First-principles data

Cs2AuGaI6 (P4/mmm) by MACE-MPA-0 (machine-learned potential) → incompressibility 17 GPa
AlSc6InN8 (C2/m) by SevenNet-0 (machine-learned potential) → incompressibility 205 GPa
fluorite HfO2 by DFT-PBEsol → incompressibility 265 GPa; vs observed: HfO2 (PbCl2 type, Pnma): bulk modulus = 340 GPa
L12 Ni3Si, same cell size and shape as Ni3Ge by DFT-r2SCAN → incompressibility 176 GPa
CdZnSSe (P3m1) by DFT-PBEsol → incompressibility 60 GPa
FePtNi2 (P2/m) by EAM (force field) → incompressibility 190 GPa
Sc3GaN4 (C2/m) by MACE-MPA-0 (machine-learned potential) → incompressibility 199 GPa
6H-GeC (P63mc), P63mc configuration 1 prior to optimization by DFT-r2SCAN → incompressibility 190 GPa
MgCoTi2O6 (R3) by PET-OMat-S (machine-learned potential) → incompressibility 164 GPa
TiWVC2 (R3m) by PET-OMat-S (machine-learned potential) → incompressibility 239 GPa
InGa2AlO6 (R3) by MACE-MPA-0+D3(BJ) (machine-learned potential) → incompressibility 195 GPa
InGaSb2 (P3m1) by DFT (LDA) → incompressibility 50 GPa